First-principles data

[derived from a calculation of effective masses (r2SCAN on HSE06+D3's structure, without spin-orbit coupling)] InGaTe2 (P63mc): electron–hole directional contrast (r2SCAN) = 9.3